| compound | functional | Zr-Cl distance (reacting bond in the first reactant) [Å] | Zr-Cl Mayer bond order (reacting bond in the first reactant) | Hirshfeld charge on the Zr in the first reactant [e] | Al-C distance (reacting bond in the second reactant) [Å] | Al-C Mayer bond order (reacting bond in the second reactant) | Hirshfeld charge on the Al in the second reactant [e] |
|---|---|---|---|---|---|---|---|
| the gas-phase ligand exchange Zr(CH3)3Cl + Al(CH3)3 → Zr(CH3)4 + Al(CH3)2Cl | ωB97X-D3(BJ) | 2.36 | 1.01 | 0.73 | 1.96 | 1.05 | 0.59 |